1. ZnIrLa (space group P6̄m2): r2SCAN+D3(BJ)-ATM+SOC formation enthalpy -0.57 eV atom⁻¹
2. ZrHf₄S₄Se₆ (space group Cm), 2D slab, 1 layer: optB88-vdW (remark: doubtful: it includes the strain energy of another functional's geometry) formation enthalpy -1.51 eV atom⁻¹